Sr₂TaN₃(001) surface (C2/c, no. 15), 6.2 Å thick film | HSE06 hybrid DFT | mean nearest-neighbour distance: 2.099 Å | film thickness (nucleus to nucleus): 4.928 Å | shortest nearest-neighbor distance: 1.862 Å
CdInPS (R3m, no. 160), substitutional gold impurity at the cadmium site, substituted fraction x = 1/7 | RS-DDH | highest spin moment of any atom: 0.087 μB
FePt₃Ga(001) surface (C2/c, no. 15), 6.6 Å thick film | HSE06 hybrid DFT | work function Φ: 4.89 eV
Co₂PtNi₃(010) surface (Amm2, no. 38), 6.4 Å thick film | optPBE-vdW (remark: doubtful: it includes the strain energy of another functional's geometry) | surface formation energy: 2.28 J/m^2
CaTi₂Ga₄(100) surface (I4/mmm, no. 139), 3.4 Å thick film | HSE06 hybrid DFT | work function Φ: 4.47 eV
NbV₂C₂ (R3̄m, no. 166) | DFT-LDA (remark: doubtful: it includes the strain energy of another functional's geometry) | formation energy per atom: -0.58 eV/atom
Ca₃Pd(010) surface (Pnma, no. 62), 9.6 Å thick film | DFT (PBEsol) | work function Φ: 2.71 eV
Sc₅SiS₄ (I4/m, no. 87) | HSE06 hybrid DFT | mean density of states in a window of roughly ±0.4 eV centred on EF: 0.348 states/eV per atom
TlSe-type InGaSe₂(100) surface, 4.1 Å thick film | TM | electron affinity (EA): 5.23 eV
SrNbIr₂Al (I4̄m2, no. 119), neutral iridium self-interstitial, 25-site supercell | r2SCAN meta-GGA | largest displacement magnitude among host-lattice atoms: 0.524 Å
PdTl2Br6 (Fm-3m) | PET-MAD-S 1.6 (machine-learned potential) | Poisson's ratio (Voigt–Reuss–Hill average): 0.292 | isotropic aggregate VP: 2.212 km/s | speed of sound (shear waves, polycrystal): 1.198 km/s | Debye temperature from elastic constants: 127.8 K
Rb2CaCl2I2 (I4/mmm) | HSE06 hybrid DFT | mean atomic volume: 39.3 A^3/atom
Sc₂O₂ClBr, substitutional selenium impurity at the bromine site in a sheet, substituted fraction x = 1/4 | DFT (PBEsol) | net spin magnetization integrated over the cell: 1 μB | highest spin moment of any atom: 0.610 μB
Li₄SeO₅(001) surface (C2/c, no. 15), 15.5 Å thick film | HSE06 hybrid DFT | mean nearest-neighbour distance: 1.802 Å | film thickness (nucleus to nucleus): 14.19 Å | shortest nearest-neighbor distance: 1.680 Å
orthorhombic CuGeO₃, substitutional lead impurity at the germanium site, substituted fraction x = 1/8 | rVV10 (remark: not the ground state) | ΔE_sub: 3.06 eV
Zr₂GaSb₃ (P4̄m2, no. 115), substitutional tungsten impurity at the zirconium site, substituted fraction x = 1/8 | PET-MAD-S 1.6 (machine-learned potential) | ΔE_sub: 2.81 eV
Mg₄CdBeS₃Te₃ (Cm, no. 8) | r2SCAN meta-GGA | formation energy per atom: -1.09 eV/atom
antifluorite Mg₂C, substitutional palladium impurity at the magnesium site, substituted fraction x = 1/32 | PBEsol+DMFT | maximum long-time d-shell magnetic moment in the paramagnetic phase: 0.039 μB | maximum instantaneous local moment of a d shell: 0.498 μB
KCuFCl₂ (I4/mcm, no. 140) | HSE06 hybrid DFT | mean density of states in a window of roughly ±0.2 eV centred on EF: 0.149 states/eV per atom
YScSe2 (P4/mmm) | DFT (PBEsol) | mean density of states in a window of roughly ±0.4 eV centred on EF: 0.590 states/eV per atom
NbRh(100) surface (Pmma, no. 51), 13.6 Å thick film | r2SCAN meta-GGA | work function Φ: 4.23 eV
Ba₇Al₁₃ (P3̄m1, no. 164) | DFT (PBEsol) | mean density of states in a window of roughly ±0.4 eV centred on EF: 0.484 states/eV per atom
MnPbTeO6 (P312) | DFT (PBEsol) (remark: not the ground state) | formation energy per atom: -1.39 eV/atom
La₄PdZn (P4/mcc, no. 124) | HISS (remark: doubtful: it relaxed to a cell whose proportions differ from the given one's by over 8%) | mean density of states in a window of roughly ±0.4 eV centred on EF: 1.050 states/eV per atom
Ca₄GeTe₅ (I4, no. 79) | PET-OMAD-S (machine-learned potential) | bulk modulus K: 37 GPa
CaAuBiSe₃ (P2₁/m, no. 11) | HSEsol | computed smallest direct gap: 0.584 eV
MgPtGa3 (I4mm) | MACE-MPA-0 (machine-learned potential) | lowest optical-branch frequency at the BZ center (negative for an imaginary mode): 70.10 cm^-1
VO₂(R), (110) surface plane, 12.8 Å thick film | DFT (PBEsol) | surface formation energy: 0.39 J/m^2
InSbTe₂(112̄0) surface (R3m, no. 160), 8.6 Å thick film | DFT (PBEsol) | ionisation energy: 4.46 eV
YPd₂Si (P6₃/mmc, no. 194) | HISS | mean density of states in a window of roughly ±0.2 eV centred on EF: 0.337 states/eV per atom
Hf₇TiZn₂Ge₂C₄ (P3m1, no. 156), dopant pair: middle | HSE06 hybrid DFT | mean density of states in a window of roughly ±0.4 eV centred on EF: 0.315 states/eV per atom
InGa₅BAs₇ (R3m, no. 160) | GFN1-xTB (tight binding) | bulk modulus K: 65 GPa